Calculated properties

compound & case & theory & remark & result \\
\hline
α-quartz silica & $\mathrm{Va_{Si}}$–$\mathrm{Sn_{Si}}$ complex, net spin 1 μB at charge -1 and 0 μB at charge -2, in a metastable form at charge -2 & r²SCAN + one-dimensional multiphonon theory with HSE06 coupling & the same atoms are lower as another defect; it has rearranged away from the named sites; one vibration describes it poorly; other routes probably dominate; such values missed their lab check badly, and real capture can be far faster & direct non-radiative multiphonon capture cross-section for holes at room temperature, defect initially in charge state -2 8.7e-22 cm² \\
Si/Ti-terminated TiSi(210) with one Ti atom 0.4 Å below the surface replaced by Mg & axes b < c < a & RPBE on rescaled rev-vdW-DF2 geometries & the same calculation in rev-vdW-DF2 missed its lab check on pure metals & Mg-for-Ti substitution energy vs. solid magnesium and titanium 0.91 eV; E$_{seg}$ (vs. equivalent site 5.1 Å deep, negative when this site is preferred) -1.36 eV \\
atomic Br adsorbed on Si-terminated Mo3Si(110) precovered with 11.8 Si per nm² & 1.35 nm² cell & RPBE//rev-vdW-DF2 & the same calculation in rev-vdW-DF2 missed its lab check on clean surfaces; the surface itself rearranges & surface binding energy of the adsorbate, E$_{b}$ (negative if bound) -2.71 eV; adsorption energy difference from the bare surface (positive if weaker) -0.27 eV \\
baddeleyite-type hafnium oxide & $\mathrm{Ti_{Hf}}$–$\mathrm{Si_{Hf}}$ complex, in its lowest form at each charge & HSE06 & the supercell may bias an open shell's anisotropy; not checked against measurements & lowest principal value of the defect elastic dipole, q = -1, Fermi energy at the valence-band maximum (expansion positive) -9.4 eV; intermediate principal value of the force dipole tensor (elastic dipole, positive for dilation of the crystal) in the -1 charge state, E$_{F}$ at the valence band top -1.4 eV; highest principal component of the elastic dipole tensor, P$_{max}$ (charge state -1, Fermi level at the valence band maximum, positive for expansion of the host) 4.7 eV \\